First-principles data

formula	space group	system	method	remark	result
TiN(001)/monoclinic HfO₂(010)/TiN(001) capacitor with excess oxygen (7.5 atoms/nm²)	-	Ti atom (bonded to 5 N at 2.00 to 2.17 Å; 2.2 Å from the defect's centre; 4.5 Å into the electrode from the electrode's outer plane) at an N vacancy (4.4 Å into the electrode from the electrode's outer plane) in a stack	r²SCAN	one small model of the interface	Ti Bader charge (ground state) 1.67 e
hexagonal La2O3	P-3m1	Ni on La's site, charge -1, spin 1, about C3v symmetry	r2SCAN on HSE06 geometries	-	spin population summed over all La atoms 0.01 electrons; spin population summed over all Ni atoms 1.71 electrons; spin population summed over all O atoms 0.28 electrons